Calculated properties

Crystal	Symmetry	System	Functional	Electron affinity (EA) [eV]
KInS	Cmcm	(001) surface, 12.0 Å film	DFT-LDA	2.96
ordered In0.8Ga0.2P	I-4, #82	(100) face, t_film = 18.3 Å	r2SCAN meta-GGA	3.49
La2CrO6	C2/c	(001) surface, 12.0 Å film	r2SCAN meta-GGA	3.20
Cd2HgTe3	Pmn21, #31	(100) face, t_film = 4.6 Å	r2SCAN meta-GGA	3.43
Sr2PtH6	Cmce	(110) surface, 10.2 Å film	DFT (PBEsol)	2.02
rock-salt strontium sulfide	-	(110) face, t_film = 4.2 Å	r2SCAN meta-GGA	1.58
At2FLa	R3m, #160	2D slab, number of layers: 1	DFT-LDA	3.88
thallium triiodide	Pnma, #62	(001) face, t_film = 14.4 Å	HSE12	4.03